Simulation summary

When 4H-SiC co-doped with Al (10^20.3 cm⁻³) and Ge (10^19.8 cm⁻³) and grown at 2200 °C with an anion share of 1 is calculated with HSE06 defect energies in mass action, the log10 p (cm^-3) is 19.38, the log10 dopant solubility [cm^-3] is 20.30 and the supersaturation (μ − μ_sat) is -0.00114 eV.
We ran r²SCAN on Zr3Mn3AlAs2 (P-62m, No. 189) and found that its calculated electronic band gap is 0.00 eV.